Crystal & Space group & System & Functional & Result \\
\hline
Al₂GaInO₆ & Cm & - & MACE-MPA-0 (machine-learned potential) & modulus of rigidity (Hill average) 70.76 GPa; Hill Young's modulus E_H 183.4 GPa; maximum phonon frequency at Γ (simulation cell) 744.2 1/cm; Poisson's ratio from the Hill-averaged bulk and shear moduli 0.296; polycrystalline longitudinal sound velocity 7.008 km s⁻¹; polycrystalline transverse sound velocity 3.772 km s⁻¹ \\
TiHfPb₂O₆ & Amm2 & - & SCAN & computed band gap E_g 2.64 eV \\
SnGeSi & Pmm2 & In substituting for Sn (site 3 of 4), 12.5% In & PBEsol & density of states N(E) averaged over approximately E_F ± 0.4 eV 0.113 states/eV per atom \\
Mn2Co21B6 & Fm-3m & Pd substituting for Co (12-fold site), 1 in 21 & MACE-MPA-0 (machine-learned potential) & substitutional energy 0.54 eV \\